Within r2SCAN+rVV10, BaHfN2 [P21/c] is found to have a modulus of rigidity (G) of 23 GPa and a Young's modulus E of 61 GPa.
Al2ZnW [I4/mmm, #139] was studied in r2SCAN+rVV10, where its modulus of rigidity (G) equals 122 GPa and its Young's modulus E equals 295 GPa.